Calculated properties

orthorhombic potassium tin bismuth arsenide (K2Sn2BiAs) (space group Pmn21, No. 31) by HSE06 with spin-orbit coupling → HSE06 conduction-band-edge Rashba constant 1.80 eV Å, single-axis share of the spin texture at the conduction band minimum in HSE06 77 %, overall single-axis fraction of the CBM spin texture (HSE06) 76 %, ΔE_valley (VBM, HSE06) 0.000 meV, difference between the minimum direct gap and the fundamental gap (HSE06+SOC) 0.01 eV
rhombohedral Ba4SbTe2F7 (space group R3m, No. 160) by HSE06 with spin-orbit coupling → HSE06 conduction-band-edge Rashba constant 0.50 eV Å, single-axis share of the spin texture at the conduction band minimum in HSE06 50 %, overall single-axis fraction of the CBM spin texture (HSE06) 50 %, ΔE_valley (VBM, HSE06) 0.000 meV, difference between the minimum direct gap and the fundamental gap (HSE06+SOC) 0.00 eV
trigonal TlGe3TeI5 (space group P3m1, No. 156) by HSE06 with spin-orbit coupling → HSE06 conduction-band-edge Rashba constant 0.43 eV Å, αR (VBM, HSE06) 0.28 eV Å, overall single-axis fraction of the CBM spin texture (HSE06) 50 %, difference between the minimum direct gap and the fundamental gap (HSE06+SOC) 0.00 eV, HSE06 overall share of valence-band-edge spins along a single axis 50 %, ΔE_valley (VBM, HSE06) 0.000 meV
TlCdAsTe3 (space group Pc) by HSE06 with spin-orbit coupling → HSE06 conduction-band-edge Rashba constant 1.10 eV Å, single-axis share of the spin texture at the conduction band minimum in HSE06 95 %, overall single-axis fraction of the CBM spin texture (HSE06) 95 %, ΔE_valley (VBM, HSE06) 0.000 meV, difference between the minimum direct gap and the fundamental gap (HSE06+SOC) 0.12 eV
triclinic Zr3Po3Cl14 (space group P1, No. 1) by HSE06 with spin-orbit coupling → HSE06 conduction-band-edge Rashba constant 1.69 eV Å, single-axis share of the spin texture at the conduction band minimum in HSE06 100 %, overall single-axis fraction of the CBM spin texture (HSE06) 99 %, ΔE_valley (VBM, HSE06) 0.000 meV, difference between the minimum direct gap and the fundamental gap (HSE06+SOC) 0.00 eV
CsGeI3 (space group Pmn21) by HSE06 with spin-orbit coupling → HSE06 conduction-band-edge Rashba constant 2.04 eV Å, single-axis share of the spin texture at the conduction band minimum in HSE06 99 %, overall single-axis fraction of the CBM spin texture (HSE06) 88 %, ΔE_valley (VBM, HSE06) 0.000 meV, difference between the minimum direct gap and the fundamental gap (HSE06+SOC) 0.02 eV
orthorhombic Sr4Pb4TeBr14 (space group Imm2, No. 44) by HSE06 with spin-orbit coupling → HSE06 conduction-band-edge Rashba constant 0.58 eV Å, single-axis share of the spin texture at the conduction band minimum in HSE06 100 %, overall single-axis fraction of the CBM spin texture (HSE06) 100 %, ΔE_valley (VBM, HSE06) 0.000 meV, difference between the minimum direct gap and the fundamental gap (HSE06+SOC) 0.05 eV